Calculated properties

r2SCAN+SOC gives a neutral Ta vacancy (next to 7 Al, 5 Cu and 4 Ta) in Ta3WCu4Al4 (Cm) (36-atom cell) a density of states within about 0.4 eV of the Fermi level of 0.426 states/eV per atom.
r2SCAN+D3(BJ) predicts that a two-dimensional crystal of TiNbSe (P4/nmm) (thickness of 2 layers) has a cleavage energy of 0.74 J/m².
BLYP predicts that the (10-10) surface of YTaN2 (R-3m) (4.6 Å film) has a density of states within about 0.2 eV of the Fermi level of 0.326 states/eV per atom.
GGA-PBEsol gives a sheet of P2WO8 (P-3m1) (2 layers) an ionization potential of 9.72 eV.
TASK gives K2PuCl6 (C2/m) a net magnetic moment of 0.44 μB per atom.
HSE predicts that a neutral Y interstitial in YGaAl2 (P4/mmm) (32-atom cell) has a density of states within about 0.4 eV of the Fermi level of 0.347 states/eV per atom.
HSE12s predicts that Ta substituting for Sc (Ta(Sc)) in Sc2Pd4ZnIn (R-3m) (substitution level 1/8) has a density of states within about 0.4 eV of the Fermi level of 0.429 states/eV per atom.
HSEsol gives Rh8Al7Sb (Cmmm) (middle pair) (remark: doubtful: it includes the strain energy of another functional's geometry) an interaction energy of the pair (negative for attraction) of -0.899 eV.